At the DFT (r2SCAN) level, AlAgGeS4 in I-4 shows an average frequency weighted by the Ag partial VDOS of 72 cm-1, an average frequency weighted by the Al partial VDOS of 326 cm-1, an average frequency weighted by the Ge partial VDOS of 207 cm-1 and an average frequency weighted by the S partial VDOS of 256 cm-1.